Computed values

According to r2SCAN, Fe2CoPt2Ni3 intermetallic in Pmmm (external pressure of 16 GPa) has a net magnetic moment of 1.39 μB/atom. According to LDA, Sr4PbSnS6 in C2/m has a formation energy of -1.73 eV/atom. At the SevenNet-l3i5+D3(BJ) (machine-learned potential) level, C18H14O2Se2 in P-1 (remark: without LO-TO splitting) shows a highest zone-center phonon frequency of 3158 cm-1. At the SevenNet-0 (machine-learned potential) level, Mn2NiAl2B2 in Cmmm (remark: doubtful: it relaxed to a cell whose proportions differ from the given one's by over 8%) shows a formation energy of -0.52 eV/atom. According to SOGGA, VTiTaO6 in P42nm has a largest spin moment on one atom of 1.562 μB. According to PBEsol, RbTlSc2Se4 in P-6m2 has a static dielectric constant of 18.6. According to HSE06, Mg3Zn3S4Se2 in P3m1 (-2% [1-100] uniaxial strain) has a calculated band gap of 3.00 eV. According to BEEF-vdW, HP1-SiS2 in P21/c (-3.6% uniaxial strain along [001], other dimensions held) has a hole mass (harmonic mean over directions) of 1.522 m_e, an energy relative to the unstrained cell of 6.972 meV/atom and a uniaxial stress, positive in tension of -2.428 GPa. At the BEEF-vdW level, TaWV2S8 in Pmm2 (spins ferromagnetic) shows a net magnetic moment of 0.15 μB/atom. According to PET-OMat-S (machine-learned potential), Ru5Al3 intermetallic in Cmmm (remark: not the ground state) has a shear modulus (Hill average) of 92.84 GPa, a Young's modulus (Hill average) of 243.7 GPa, a Poisson's ratio (Hill average) of 0.312, a longitudinal speed of sound in a polycrystal of 6.210 km/s, a transverse speed of sound in a polycrystal of 3.245 km/s and an elastic Debye temperature of 450.6 K. According to SCAN, NbPt intermetallic in P2/m (at the lattice parameters of NbRh) has a density of states within about 0.2 eV of the Fermi level of 0.519 states/eV per atom. At the PBEsol level, Sr2Au3Ag4 in Fmmm (on the lattice of Sr2Pd3Ag4) shows a mean distance to the nearest neighbour of 2.779 Å and a mean distance from the Au site to its 8 nearest neighbours of 2.796 Å.